Calculated properties

r2SCAN with HSE06 band edges predicts that Ba on Bi's site in Ba2BiSbO6 [C2/m] has a trap level E_t − E_v (-1/0) of 0.01 eV and a trap depth E_c − E_t (-1/0) of 2.80 eV.
r²SCAN gives NiAuIn2 [Imm2, orthorhombic] a V_zz(Au) of 12.7 ×10²¹ V/m² and an asymmetry parameter of the electric field gradient at Au of 0.92.